compound; symmetry; case; theory; result
Hf2TaNbSi2; Pma2; 1:1 superlattice; HSE06 hybrid DFT; theoretical bandgap 0.0 eV
1T-HfTe2; P-3m1; -; SCAN+rVV10; density of states N(E) averaged over approximately E_F ± 0.4 eV 0.233 states/eV per atom
Hg2Cd2S2TeSe; R3m; 1:1 superlattice; Stillinger-Weber (force field); "modulus of rigidity (Hill average) 23.50 GPa; E_VRH 61.55 GPa; C11 85.72 GPa; C12 37.77 GPa; C13 35.98 GPa; C33 93.83 GPa"
LaSc2Si; Cmcm; -; DFT (PBEsol); V/N 24 A^3/atom